Formula  Symmetry  Case  Theory  Remark  Activation energy for Nb-vacancy-mediated diffusion at equilibrium under Nb-rich conditions, referenced to the most stable site [eV]  Activation energy for Nb-vacancy-mediated diffusion at equilibrium under N-rich conditions, referenced to the most stable site [eV]
Nb4N3  I4/mmm  dissolved Cr, rich limits set by the pure elements or spontaneous vacancies, ignoring other compounds  PBEsol on r2SCAN geometries  the same calculation in r2SCAN missed its lab check  5.24  3.21